Simulation summary

compound & symmetry & case & theory & DFT formation energy E$_{form}$ (BEEF-vdW) [eV atom⁻¹] & BEEF-vdW ensemble standard deviation of the formation energy [eV atom⁻¹] & spread in the energy relative to the mixture of competing phases [meV/atom] & fraction of the ensemble in which it is lower in energy than the mixture of competing phases [%] \\
\hline
NaSrCu2P2 & P-3m1 & compare: mixture & BEEF-vdW & -0.580 & 0.101 & 19 & 20 \\
KNa$_2$S & No. 164 & compare: mixture & BEEF-vdW & -0.788 & 0.134 & 11 & 0.0 \\
IrSb & P63/mmc & compare: mixture & BEEF-vdW & -0.137 & 0.089 & 36 & 0.0 \\
BaRuBH & No. 129 & compare: mixture & BEEF-vdW & -0.353 & 0.113 & 8 & 0.0 \\
LiPt$_2$Cu & No. 166 & compare: mixture & BEEF-vdW & -0.363 & 0.081 & 16 & 1 \\
CaBeGe & No. 129 & compare: mixture & BEEF-vdW & -0.350 & 0.134 & 67 & 11 \\